DFT results

At the GGA-PBEsol level, the Ni impurity on the (111) surface of rhodium in Fm-3m, no. 225 (unreconstructed stepped (332) surface, 12.3 Å wide terraces, close-packed B steps with triangular microfacets, one first-layer Rh at the step bottom replaced by Ni every 8.0 Å along the step) shows a μ(Ni) of 0.0 μB. According to r²SCAN, Ni interstitial migration in pentatitanium trisilicide in P63/mcm, no. 193 has a Ni magnetic moment in the lowest-energy configuration of 0.0 μB, a relaxation volume in the lowest-energy state of 10.7 Å³ and a shortest Ni–Ti interatomic distance in the most stable configuration of 2.17 Å.